Compound & Space group & Theory & Energy difference E$_{alt}$ − E$_{crystal}$ for the most stable alternative structure found by a search (both relaxed solely with a machine-learning potential) [meV per atom] \\
\hline
TaBe2B2 & I4/mmm & a learned potential & 48 \\